compound, space group, case, functional, remark, result
intermetallic Mn4Pd3Ni, I4/mmm, -, rVV10, -, lowest optical phonon frequency at Γ (imaginary shown as negative) 109.5 cm-1
Sb2RuTiO6, C2/m, -, MACE-MPA-0 (machine-learned potential), -, lowest optical phonon frequency at Γ (imaginary shown as negative) -259.4 cm-1
C6H4N2Se, P21/c, P = 3 GPa, PET-OMAD-S+D3(BJ) (machine-learned potential), -, lowest optical phonon frequency at Γ (imaginary shown as negative) 34.21 cm-1
SiGe, P-6m2, -0.75% (10-10) biaxial strain, HSE06, -, lowest optical phonon frequency at Γ (imaginary shown as negative) 68.05 cm-1
Ga4B2As5Sb, P3m1, -, SevenNet-0 (machine-learned potential), -, lowest optical phonon frequency at Γ (imaginary shown as negative) 20.78 cm-1
tungsten molybdenum oxide (W3MoO12), Pmm2, -, PBEsol, -, lowest optical phonon frequency at Γ (imaginary shown as negative) -215.4 cm-1
Sr2CdPBi, P21/m, -, MACE-MPA-0 (machine-learned potential), -, lowest optical phonon frequency at Γ (imaginary shown as negative) 31.69 cm-1
intermetallic Ti3Mo5, Cmmm, -, EAM (force field), -, lowest optical phonon frequency at Γ (imaginary shown as negative) 144.8 cm-1
zirconium gallium germanide (Zr5GaGe2), I4/mcm, -, PET-OMat-S (machine-learned potential), -, lowest optical phonon frequency at Γ (imaginary shown as negative) 70.99 cm-1
titanium silicide (TiSi), Cmmm, +0.5% strain applied along the [001] axis, MACE-MPA-0 (machine-learned potential), -, lowest optical phonon frequency at Γ (imaginary shown as negative) 147.6 cm-1
intermetallic UNi2Al3, P6/mmm, -, r2SCAN, not the ground state; doubtful, lowest optical phonon frequency at Γ (imaginary shown as negative) 132.5 cm-1
SrTlO6Br, P312, -, LDA, -, lowest optical phonon frequency at Γ (imaginary shown as negative) 22.56 cm-1
manganese hafnium antimonide (MnHfSb2), P-3m1, -, HSE06, -, lowest optical phonon frequency at Γ (imaginary shown as negative) 114.4 cm-1
intermetallic Ti3Pb, Pm-3m, -, PET-OMat-S (machine-learned potential), -, lowest optical phonon frequency at Γ (imaginary shown as negative) 129.0 cm-1
SnGeSi4N8, I-4, -, GFN1-xTB (tight binding), -, lowest optical phonon frequency at Γ (imaginary shown as negative) 110.3 cm-1
Al2Zr2TeSe, P4mm, -, PBEsol, -, lowest optical phonon frequency at Γ (imaginary shown as negative) 55.03 cm-1; reflectance at 589 nm 59.42 %; refractive index at 589 nm 2.762; extinction coefficient at 589 nm 3.616; refractive index at 193 nm 1.247; extinction coefficient at 193 nm 2.597